We ran rev-vdW-DF2 on the elementary step CH3C(O)CHC(CH2)O* → CH2C(O)CHC(CH2)O* + H* at the Al/Ru-terminated (110) surface of RuAl and found that its C-H distance in the transition state (breaking bond) is 1.42 Å, its magnitude of the transition state's imaginary frequency (rigid slab) is 690 cm-1, its net Bader charge on the adsorbate in the transition state is -1.78 e and its zero-point correction to the forward barrier is -0.16 eV.
When an O dangling bond on an O with a single Al neighbor near the interface of amorphous Al2O3 on single-layer MoS2 (0.9 Å into the amorphous Al2O3 from interface 2, total charge 0, reaction: O-H → bare O + H on a nearby anion) is calculated with RPBE (remark: one path at one site in one model; not checked against measurements), the reaction energy (final less initial state) is 2.90 eV.
We ran PBE0-D3(BJ)/SMD//B3LYP-D4 on the aqueous cleavage of the Ge-O bond of Ge(OH)3-OGe(OH)3 (a cluster model of GeO2) by HF2⁻ (4 further explicit waters, etchant at 1 mol/L, associative path) (remark: this method missed its lab check; in ωB97M-V/SMD it lies below a neighboring minimum, so is no barrier from that side) and found that its Gibbs energy of the second transition state relative to the separated reactants (H transfer, 25 °C) is 3.5 kJ/mol.
When a ruthenium substitutional on indium (Ru_In) in bixbyite diindium trioxide (charge +1, spin 1, on the In site with 6 O at a mean 2.18 Å, about Ci symmetry, nucleus: In with 6 O at 2.12 to 2.30 Å, 3.34 Å from the atom with the most spin, mean of 2 alike) is calculated with HSE06 hybrid DFT (remark: the isotropic part lacks core polarization), the isotropic ¹¹⁵In hyperfine coupling a is 70.3 MHz and the axial ¹¹⁵In hyperfine coupling b (A∥ = a + 2b) is 3.16 MHz.
We ran r2SCAN meta-GGA on one nitrogen atom introduced into the amorphous Ti35Si22N43 structure (in one cell, at the most stable site, with nearby atoms Si 1.75, Si 1.76, Si 1.77, Ti 2.26 Å away) (remark: a most stable site has a host atom moved to another place, and a lower one may have been missed; a learned potential made the glass) and found that its vibrational frequency of N in the fixed host (lowest of three modes) is 494 cm⁻¹, its vibrational frequency of N in the fixed host (middle of three modes) is 748 cm⁻¹ and its vibrational frequency of N in the fixed host (highest of three modes) is 781 cm⁻¹.
When the gas-phase dissociation Ge(OH)(iPr-amd) → Ge(iPr-amd) + OH (iPr-amd: N,N'-diisopropylacetamidinato) is calculated with r2SCAN-D4//ωB97X-D3(BJ) (remark: not checked against measurements), the bond dissociation energy at 0 K is 3.99 eV.
We ran rev-vdW-DF2//r2SCAN+rVV10 on hexafluoroacetylacetone (enol) adsorbed on Si(100)-(2×1), with one F on each dimer atom (coverage 0.85 per nm², reacted: 1 of its O on 1 Si, 1 of its C on 1 Si, inserted into a surface bond, and in the adsorbate 1 O-H bond opened and 1 O-H bond formed, and in the surface 1 Si-Si bond opened) (remark: not checked against measurements; other products may be lower) and found that its reactive adsorption energy from the gas (negative if exothermic) is -1.19 eV.
When the gas-phase dissociative ionization e⁻ + W(CO)4(NCMe) → W(CO)4 + MeCN⁺ + 2 e⁻ (NCMe: acetonitrile) is calculated with ωB97M-V//ωB97X-D3(BJ) (remark: not checked against measurements), the thermochemical threshold energy at 0 K is 13.53 eV.